DFT results

Crystal  Space group  Method  Volume per atom [Å^3/atom]
CaNi3Si2  P6/mmm  r2SCAN meta-GGA  13.8
KBaPt2As2  P-6m2  r2SCAN meta-GGA  26.1
cesium silver chloride Cs2AgCl4  P21/m  HSE06 hybrid DFT  38.7
Fe3NiO5F  P21/c  r2SCAN+U  10.3